Simulation summary

crystal & space group & system & theory & result \\
\hline
trigonal S1 Sn1 Te1 & P3m1 & - & rVV10 & lowest zone-center optical phonon frequency (negative if imaginary) 24.28 1/cm \\
cubic Be3 Hg1 Te4 & P-43m & +3% biaxial strain in the (110) plane, other dimensions held & r2SCAN & lowest zone-center optical phonon frequency (negative if imaginary) 51.85 1/cm \\
monoclinic Al2 In1 P2 Sb1 & Cm & - & PET-OMAD-S (machine-learned potential) & lowest zone-center optical phonon frequency (negative if imaginary) 63.46 1/cm; directionally averaged lattice thermal conductivity κ_L at 300 K 17.98 W/mK; mean phonon thermal conductivity κ_ph at 300 K, excluding phonon-isotope scattering 18.09 W/mK \\
skippenite (Bi2Se2Te) & R-3m & +1.5% biaxial strain in the (0001) plane, other dimensions held & rVV10 & lowest zone-center optical phonon frequency (negative if imaginary) 38.90 1/cm \\
ZrNbAs & I4/mmm & -0.8% biaxial strain in the (001) plane & PBEsol & lowest zone-center optical phonon frequency (negative if imaginary) 114.2 1/cm \\
AgNCO & Cmcm & +2% biaxial strain in the (100) plane, other dimensions held & r2SCAN+D3(BJ) & lowest zone-center optical phonon frequency (negative if imaginary) 27.37 1/cm \\
triclinic Br1 Cd1 Cl5 K1 Sb1 & P1 & - & PBEsol & lowest zone-center optical phonon frequency (negative if imaginary) 29.03 1/cm; relative permittivity ε_r (electronic contribution, averaged over directions) 3.389; static refractive index n(0) averaged over directions 1.841 \\
rhombohedral Al2 In2 N7 Sc3 & R-3m & +1% biaxial strain in the (0001) plane & r2SCAN & lowest zone-center optical phonon frequency (negative if imaginary) 74.74 1/cm \\